Simulation summary

When Ti2Nb3VN6 (space group Cm) is calculated with DFT-PBEsol (remark: doubtful: it includes the strain energy of another functional's geometry), the formation energy is -1.38 eV/atom.

When Ge2SnSe2Te (space group Imm2) is calculated with PET-OMat-S (machine-learned potential), the formation energy is -0.23 eV/atom.

We ran DFT-PBEsol on GeGa2Te4 (space group I-4m2) and found that its formation energy is -0.07 eV/atom.

When Cd2Hg2S3Se (space group P3m1) is calculated with rev-vdW-DF2, the formation energy is -0.46 eV/atom.

When Ta2O5 (space group I4/mmm) is calculated with BLYP, the formation energy is -2.99 eV/atom. In experiments on Ta2O5 (phase not stated), the formation enthalpy is -2027 kJ/mol, or -3.0014 eV/atom.

We ran rev-vdW-DF2 on BiTiO3 (space group P4mm) and found that its formation energy is -2.22 eV/atom.

When VCo2PtSi2 (space group P2_1/m) is calculated with DFT-PBEsol, the formation energy is -0.62 eV/atom.

When PdNi3GeSi3 (space group Pm) is calculated with DFT-r2SCAN, the formation energy is -0.41 eV/atom.

When Zr8Al2C3N3 (space group P-3m1) is calculated with MACE-MPA-0 (machine-learned potential), the formation energy is -1.11 eV/atom.

We ran PBE+D3(BJ) on Zn2InAl3O8 (space group Cm) (remark: doubtful: it includes the strain energy of another functional's geometry) and found that its formation energy is -2.27 eV/atom.

We ran DFT-PBEsol on Pt8In2Te (space group P4/mmm) and found that its formation energy is -0.30 eV/atom.

When HfZrNb2O8 (space group Cm) is calculated with DFT-PBE, the formation energy is -2.96 eV/atom.